According to r²SCAN, N substituting for P (site 2 of 3) in Al7P3AsSb3 in R3m (1 in 9) has a lattice constant a of 4.061 Å, a lattice constant c of 70.11 Å, a mean distance from the doped site to its 4 nearest neighbours of 2.057 Å and a change in volume per atom of -2.657 %.